{"formula": "SbN9", "sg": "R-3", "xc": "rVV10", "calculated band gap [eV]": 2.59}
{"formula": "orthorhombic Y₂CuAgSn", "sg": "Amm2, no. 38", "xc": "HSE06", "bulk modulus [GPa]": 72}
{"formula": "Pb2TeCl2", "sg": "P-3m1", "xc": "PBEsol", "elastic constant C13 [GPa]": 33.98, "elastic constant C33 [GPa]": 33.82, "elastic constant C44 [GPa]": 25.57, "Poisson's ratio (Hill average)": 0.343, "longitudinal speed of sound in a polycrystal [km/s]": 2.819, "transverse speed of sound in a polycrystal [km/s]": 1.377}
{"formula": "Mg6Ti2NbPb3", "sg": "C2/m", "xc": "r2SCAN", "density of states within about 0.4 eV of the Fermi level [states/eV per atom]": 0.609, "highest zone-centre vibration of the computed cell [cm⁻¹]": 294.0, "energy of mixing from Mg2TiPb and Mg2NbPb in the P4/mmm structure [meV/atom]": -0.269}
{"formula": "cubic aluminium antimonide", "sg": "F4̄3m, no. 216", "case": "applied [110]–[001] shear of +1.5%", "xc": "optB88-vdW", "lowest optical phonon at the zone centre (negative if imaginary) [cm⁻¹]": 304.7}
{"formula": "orthorhombic InAlPAs", "sg": "Pmc2₁, no. 26", "xc": "revTPSS", "calculated band gap [eV]": 1.34}
{"formula": "tetragonal AgCuSc₂Se₄", "sg": "I4̄, no. 82", "case": "pressurized to 4 GPa", "xc": "PBEsol", "calculated smallest direct gap [eV]": 1.530}
{"formula": "cubic V₆PtIn", "sg": "Pm3̄, no. 200", "xc": "r2SCAN", "remark": "doubtful: the average over energy may be far from the value at the Fermi level itself, and can even change the other way", "density of states within about 0.2 eV of the Fermi level [states/eV per atom]": 1.237}